First-principles data

Zr2Pd2InSb (I-42d) / r2SCAN / average vibrational frequency of the zirconium atoms: 165 cm⁻¹ / average vibrational frequency of the palladium atoms: 148 cm⁻¹ / average vibrational frequency of the indium atoms: 135 cm⁻¹ / average vibrational frequency of the antimony atoms: 138 cm⁻¹
Sc6SeO12 (R-3) / r2SCAN / average vibrational frequency of the scandium atoms: 279 cm⁻¹ / average vibrational frequency of the selenium atoms: 322 cm⁻¹ / average vibrational frequency of the oxygen atoms: 456 cm⁻¹
nalipoite (NaLi2PO4) / r2SCAN / average vibrational frequency of the sodium atoms: 194 cm⁻¹ / average vibrational frequency of the lithium atoms: 429 cm⁻¹ / average vibrational frequency of the phosphorus atoms: 642 cm⁻¹ / average vibrational frequency of the oxygen atoms: 500 cm⁻¹
CsV3O6(SeO3)2 (P6_3) / r2SCAN / average vibrational frequency of the cesium atoms: 58 cm⁻¹ / average vibrational frequency of the vanadium atoms: 364 cm⁻¹ / average vibrational frequency of the selenium atoms: 262 cm⁻¹ / average vibrational frequency of the oxygen atoms: 449 cm⁻¹
Zr3Fe2Si3 (zirconium iron silicide) (Cmcm) / r2SCAN / average vibrational frequency of the zirconium atoms: 167 cm⁻¹ / average vibrational frequency of the iron atoms: 213 cm⁻¹ / average vibrational frequency of the silicon atoms: 323 cm⁻¹
MnAlGe (manganese aluminum germanide) (Pnma) / r2SCAN / average vibrational frequency of the manganese atoms: 181 cm⁻¹ / average vibrational frequency of the aluminum atoms: 250 cm⁻¹ / average vibrational frequency of the germanium atoms: 149 cm⁻¹
Cu2GeSe3 (Cc) / r2SCAN / average vibrational frequency of the copper atoms: 122 cm⁻¹ / average vibrational frequency of the germanium atoms: 181 cm⁻¹ / average vibrational frequency of the selenium atoms: 156 cm⁻¹
LiSrFeF6 (P21/c) / r2SCAN+U / average vibrational frequency of the lithium atoms: 347 cm⁻¹ / average vibrational frequency of the strontium atoms: 136 cm⁻¹ / average vibrational frequency of the iron atoms: 283 cm⁻¹ / average vibrational frequency of the fluorine atoms: 278 cm⁻¹
Ca3Fe2N4 (calcium iron nitride) (Imm2) / r2SCAN / average vibrational frequency of the calcium atoms: 199 cm⁻¹ / average vibrational frequency of the iron atoms: 285 cm⁻¹ / average vibrational frequency of the nitrogen atoms: 455 cm⁻¹
SrRuO3 (strontium ruthenium oxide) (P2_1/m) / r2SCAN / average vibrational frequency of the strontium atoms: 147 cm⁻¹ / average vibrational frequency of the ruthenium atoms: 252 cm⁻¹ / average vibrational frequency of the oxygen atoms: 426 cm⁻¹
ordered Na0.5Li1.5Si3 (Pnma) / r2SCAN / average vibrational frequency of the sodium atoms: 141 cm⁻¹ / average vibrational frequency of the lithium atoms: 287 cm⁻¹ / average vibrational frequency of the silicon atoms: 287 cm⁻¹
CuMgInTe3 (copper magnesium indium telluride) (Cm) / r2SCAN+rVV10 / average vibrational frequency of the copper atoms: 118 cm⁻¹ / average vibrational frequency of the magnesium atoms: 230 cm⁻¹ / average vibrational frequency of the indium atoms: 115 cm⁻¹ / average vibrational frequency of the tellurium atoms: 107 cm⁻¹
Ag2CuP2O7 (C2/c) / r2SCAN / average vibrational frequency of the silver atoms: 88 cm⁻¹ / average vibrational frequency of the copper atoms: 208 cm⁻¹ / average vibrational frequency of the phosphorus atoms: 623 cm⁻¹ / average vibrational frequency of the oxygen atoms: 502 cm⁻¹
AgRu2(P2O7)2 (P-1) / r2SCAN / DOS-weighted average phonon frequency ω_av: 492 cm⁻¹ / Debye temperature θ_D from the average phonon frequency: 944 K / maximum phonon gap: 139 cm⁻¹ / ZPE: 91.5 meV per atom / c_V(298 K): 0.514 kJ/(kg K)
Ho3Cu3Sb4 (holmium copper antimonide) (I-43d) / r2SCAN / average vibrational frequency of the holmium atoms: 91 cm⁻¹ / average vibrational frequency of the copper atoms: 158 cm⁻¹ / average vibrational frequency of the antimony atoms: 127 cm⁻¹
CuCo3(PO4)4 (Pm) / r2SCAN+U / DOS-weighted average phonon frequency ω_av: 484 cm⁻¹ / Debye temperature θ_D from the average phonon frequency: 929 K / maximum phonon gap: 197 cm⁻¹ / ZPE: 90.1 meV per atom / c_V(298 K): 0.632 kJ/(kg K)
CaHPO4·2H2O (Cc) / r2SCAN+rVV10 / average vibrational frequency of the calcium atoms: 220 cm⁻¹ / average vibrational frequency of the hydrogen atoms: 1675 cm⁻¹ / average vibrational frequency of the phosphorus atoms: 637 cm⁻¹ / average vibrational frequency of the oxygen atoms: 459 cm⁻¹
TiAuIn (F-43m) / r2SCAN / average vibrational frequency of the titanium atoms: 206 cm⁻¹ / average vibrational frequency of the gold atoms: 112 cm⁻¹ / average vibrational frequency of the indium atoms: 136 cm⁻¹
Sr3BCNCl2 (Pnma) / r2SCAN / average vibrational frequency of the strontium atoms: 123 cm⁻¹ / average vibrational frequency of the boron atoms: 730 cm⁻¹ / average vibrational frequency of the carbon atoms: 515 cm⁻¹ / average vibrational frequency of the nitrogen atoms: 456 cm⁻¹ / average vibrational frequency of the chlorine atoms: 150 cm⁻¹
NaPr2OsO6 (sodium praseodymium osmium oxide) (P2_1/c) / r2SCAN / average vibrational frequency of the sodium atoms: 260 cm⁻¹ / average vibrational frequency of the praseodymium atoms: 133 cm⁻¹ / average vibrational frequency of the osmium atoms: 191 cm⁻¹ / average vibrational frequency of the oxygen atoms: 414 cm⁻¹
V(BF4)2 (C2/m) / r2SCAN+U+rVV10 / average vibrational frequency of the vanadium atoms: 236 cm⁻¹ / average vibrational frequency of the boron atoms: 898 cm⁻¹ / average vibrational frequency of the fluorine atoms: 374 cm⁻¹
Cu2FeSnSe4 (I-42m) / r2SCAN / average vibrational frequency of the copper atoms: 118 cm⁻¹ / average vibrational frequency of the iron atoms: 172 cm⁻¹ / average vibrational frequency of the tin atoms: 134 cm⁻¹ / average vibrational frequency of the selenium atoms: 152 cm⁻¹
Ti3AlC2 MAX phase / r2SCAN / average vibrational frequency of the titanium atoms: 299 cm⁻¹ / average vibrational frequency of the aluminum atoms: 221 cm⁻¹ / average vibrational frequency of the carbon atoms: 604 cm⁻¹
AgCuS (Pnma) / r2SCAN / average vibrational frequency of the silver atoms: 71 cm⁻¹ / average vibrational frequency of the copper atoms: 117 cm⁻¹ / average vibrational frequency of the sulfur atoms: 257 cm⁻¹